Simulation summary

AgAl2AsSe2 (space group I-4m2); PET-OMat-S (machine-learned potential); bulk modulus B0: 55 GPa
Ca2PtO4 (space group Pbam); DFT (PBEsol); bulk modulus B0: 128 GPa
Mg2CdZn2Se5 (space group I-4m2); DFT (PBEsol); bulk modulus B0: 55 GPa
AuGaTe2 (space group I-42d); DFT (PBEsol); bulk modulus B0: 55 GPa
ZnLuNO (space group Pmma); DFT (PBEsol); bulk modulus B0: 143 GPa
Al3As2Sb (space group I-4m2); PET-OMat-S (machine-learned potential); bulk modulus B0: 60 GPa
Cs2OsO2F4 (space group C2/m); DFT (PBEsol); bulk modulus B0: 22 GPa
Bi2O2ClI (space group P4mm); DFT (PBEsol); bulk modulus B0: 33 GPa
ZrTiZn (space group I4mm); PET-OMat-S (machine-learned potential); bulk modulus B0: 97 GPa
Ba2AgAs (space group Fm-3m); DFT (PBEsol); bulk modulus B0: 37 GPa
BaSr2MgAg2 (space group I4mm); DFT (PBEsol); bulk modulus B0: 26 GPa
Rb2CdCl2Br2 (space group I4/mmm); PET-OMat-S+D3(BJ) (machine-learned potential); bulk modulus B0: 20 GPa
MoRh3Al2 (space group P4/mmm); SevenNet-l3i5 (machine-learned potential); bulk modulus B0: 206 GPa
HfCu3S4 (space group P-43m); DFT (PBEsol); bulk modulus B0: 37 GPa
TiNbGaAl (space group Pmmm); hybrid DFT (HSE06); bulk modulus B0: 144 GPa
TiRuRhIn (space group F-43m); DFT (PBEsol); bulk modulus B0: 210 GPa
GaIn2P3 (space group Imm2); PET-MAD-S 1.6 (machine-learned potential); bulk modulus B0: 69 GPa
Ga5N4P (space group Imm2); PET-OMAD-S (machine-learned potential); bulk modulus B0: 148 GPa
ZrTi3Zn4 (space group P4mm); PET-MAD-S 1.6 (machine-learned potential); bulk modulus B0: 91 GPa
CdAlInSeTe3 (space group P1); PET-OMat-S+D3(BJ) (machine-learned potential); bulk modulus B0: 29 GPa
Hg2Zn2S3Te (space group P3m1); PET-OMAD-S (machine-learned potential); bulk modulus B0: 55 GPa
Ba3Sr3P3I2Cl (space group Cm); DFT (PBEsol); bulk modulus B0: 30 GPa
LiSc2O3H (space group Immm); MACE-MPA-0 (machine-learned potential); bulk modulus B0: 141 GPa
La2NiCuC (space group P4/mmm); hybrid DFT (HSE06); bulk modulus B0: 86 GPa
Ni2Cu3Al2 (space group C2/m); MACE-MPA-0 (machine-learned potential); bulk modulus B0: 143 GPa
Li5NI2 (space group Immm); DFT (PBEsol); bulk modulus B0: 25 GPa
CdGaSbTe (space group R3m); PET-OMAD-S (machine-learned potential); bulk modulus B0: 41 GPa
BaSrAuAs (space group F-43m); DFT (r2SCAN); bulk modulus B0: 43 GPa
Rh3PtAl4 (space group Pmmm); DFT (PBEsol); bulk modulus B0: 210 GPa
CaNi2PdZn2 (space group P-3m1); hybrid DFT (HSE06); bulk modulus B0: 79 GPa
SrRuP (space group P4/nmm); DFT (PBEsol); bulk modulus B0: 44 GPa
Ta2Zr4C3 (space group P3m1); SevenNet-0 (machine-learned potential); bulk modulus B0: 164 GPa